{"formula": "AsFNi₂O₄", "sg": "I4₁/amd", "xc": "a study of an altermagnet's splitting in HSE06 (with r2SCAN+U's k-mesh correction)", "HSE06-calculated average altermagnetic (AM) splitting of opposite-spin bands [eV]": 0.074}
{"formula": "CuO₄S", "sg": "C2/c", "xc": "a study of an altermagnet's splitting in HSE06 (with r2SCAN's k-mesh correction)", "remark": "from a coarse k-mesh", "HSE06-calculated average altermagnetic (AM) splitting of opposite-spin bands [eV]": 0.033}
{"formula": "FeNF3", "sg": "I41md", "xc": "a study of an altermagnet's splitting in HSE06 (with r2SCAN+U's k-mesh correction)", "HSE06-calculated average altermagnetic (AM) splitting of opposite-spin bands [eV]": 0.090}
{"formula": "FeS", "sg": "P321", "xc": "a study of an altermagnet's splitting in HSE06 (with r2SCAN's k-mesh correction)", "HSE06-calculated average altermagnetic (AM) splitting of opposite-spin bands [eV]": 0.068}
{"formula": "NaO₂V", "sg": "Pnma", "xc": "a study of an altermagnet's splitting in HSE06 (with r2SCAN+U's k-mesh correction)", "remark": "from a coarse k-mesh", "HSE06-calculated average altermagnetic (AM) splitting of opposite-spin bands [eV]": 0.002}
{"formula": "BrCl₅CrMn₂", "sg": "Cm", "xc": "a test of r2SCAN+U+rVV10's magnetic order (no splitting calculated)", "HSE06-calculated average altermagnetic (AM) splitting of opposite-spin bands [eV]": 0.000}
{"formula": "crednerite CuMnO₂", "xc": "a test of r2SCAN+U's magnetic order (no splitting calculated)", "HSE06-calculated average altermagnetic (AM) splitting of opposite-spin bands [eV]": 0.000}
{"formula": "OsO2F", "sg": "C2", "xc": "a study of an altermagnet's splitting in HSE06 (with r2SCAN+rVV10's k-mesh correction)", "HSE06-calculated average altermagnetic (AM) splitting of opposite-spin bands [eV]": 0.066}
{"formula": "FeO₆RuSr₂", "sg": "P4/mbm", "xc": "a test of r2SCAN's magnetic order (no splitting calculated)", "HSE06-calculated average altermagnetic (AM) splitting of opposite-spin bands [eV]": 0.000}
{"formula": "LiMnSb", "sg": "P4222", "xc": "a study of an altermagnet's splitting in HSE06 (with r2SCAN+rVV10's k-mesh correction)", "remark": "from a coarse k-mesh", "HSE06-calculated average altermagnetic (AM) splitting of opposite-spin bands [eV]": 0.037}
{"formula": "Ca5V4O9", "sg": "I4/mmm", "xc": "a study of an altermagnet's splitting in HSE06 (with r2SCAN's k-mesh correction)", "remark": "from a coarse k-mesh", "HSE06-calculated average altermagnetic (AM) splitting of opposite-spin bands [eV]": 0.013}
{"formula": "NaCuFe2Te4", "sg": "Cm", "xc": "a study of an altermagnet's splitting in HSE06 (with r2SCAN's k-mesh correction)", "remark": "from a coarse k-mesh", "HSE06-calculated average altermagnetic (AM) splitting of opposite-spin bands [eV]": 0.083}
{"formula": "FeH₂InO₄", "sg": "Cc", "xc": "a study of an altermagnet's splitting in HSE06 (with r2SCAN's k-mesh correction)", "HSE06-calculated average altermagnetic (AM) splitting of opposite-spin bands [eV]": 0.054}
{"formula": "F₆KRu", "sg": "R3̄", "xc": "a test of r2SCAN's magnetic order (no splitting calculated)", "HSE06-calculated average altermagnetic (AM) splitting of opposite-spin bands [eV]": 0.000}
{"formula": "CaFeLa₂O₆", "sg": "C2/m", "xc": "a test of r2SCAN+U's magnetic order (no splitting calculated)", "HSE06-calculated average altermagnetic (AM) splitting of opposite-spin bands [eV]": 0.000}
{"formula": "CuMn₂Na₃Te₄", "sg": "Cm", "xc": "a study of an altermagnet's splitting in HSE06 (with r2SCAN's k-mesh correction)", "remark": "from a coarse k-mesh", "HSE06-calculated average altermagnetic (AM) splitting of opposite-spin bands [eV]": 0.057}
{"formula": "CoMnN₃P", "sg": "Cc", "xc": "a test of r2SCAN+rVV10's magnetic order (no splitting calculated)", "HSE06-calculated average altermagnetic (AM) splitting of opposite-spin bands [eV]": 0.000}
{"formula": "CdI2-type Cl₂Ti", "sg": "P3̄m1", "xc": "a test of r2SCAN+U+rVV10's magnetic order (no splitting calculated)", "HSE06-calculated average altermagnetic (AM) splitting of opposite-spin bands [eV]": 0.000}
{"formula": "wurtzite MnSe", "xc": "a test of r2SCAN+rVV10's magnetic order (no splitting calculated)", "HSE06-calculated average altermagnetic (AM) splitting of opposite-spin bands [eV]": 0.000}
{"formula": "BrCoI", "sg": "I2₁2₁2₁", "xc": "a study of an altermagnet's splitting in HSE06 (with r2SCAN's k-mesh correction)", "remark": "from a coarse k-mesh", "HSE06-calculated average altermagnetic (AM) splitting of opposite-spin bands [eV]": 0.084}
{"formula": "AsCoCrO₅", "sg": "C2/c", "xc": "a study of an altermagnet's splitting in HSE06 (with r2SCAN's k-mesh correction)", "remark": "from a coarse k-mesh", "HSE06-calculated average altermagnetic (AM) splitting of opposite-spin bands [eV]": 0.091}
{"formula": "AgCuMnTe₂", "sg": "Cc", "xc": "a study of an altermagnet's splitting in HSE06 (with r2SCAN's k-mesh correction)", "remark": "from a coarse k-mesh", "HSE06-calculated average altermagnetic (AM) splitting of opposite-spin bands [eV]": 0.064}
{"formula": "Br₃V", "sg": "Ama2", "xc": "a test of r2SCAN+U+rVV10's magnetic order (no splitting calculated)", "HSE06-calculated average altermagnetic (AM) splitting of opposite-spin bands [eV]": 0.000}
{"formula": "Ca₂H₅Ni", "sg": "Pmn2₁", "xc": "a study of an altermagnet's splitting in HSE06 (with r2SCAN's k-mesh correction)", "remark": "from a coarse k-mesh", "HSE06-calculated average altermagnetic (AM) splitting of opposite-spin bands [eV]": 0.032}